Computed values

Formula  Symmetry  Functional  Volume [Å³/atom]
Ti2Rh5Ga  Pbam  r2SCAN  14.0
Sb4Te2S  R-3m  r²SCAN+rVV10  30.4
Pt3CuZn4  I4/mmm  r2SCAN  13.8
La2Zn3Ga5  Ibam  r2SCAN  19.6
Ho3Ru2Ge3  Cmcm  r2SCAN  19.7
MnIn31P32  P-43m  r2SCAN  25.6
CuSbSe  Pmn21  r2SCAN  21.4
LaMg2Ag4  I4/mmm  r2SCAN  20.8